Q: What does GGA-PBEsol give for wurtzite-stannite CdCu2SiS4 (uniaxially strained by +0.75% along [010]) (remark: doubtful)?
A: The mean electronic relative permittivity is 7.821 and the long-wavelength refractive index (mean over directions) is 2.797.